Calculated properties

At the PET-OMAD-S+D3(BJ) (machine-learned potential) level, a two-dimensional crystal of InClBr2 [C2] (3-layer) shows an energy of cleavage of 0.29 J m⁻².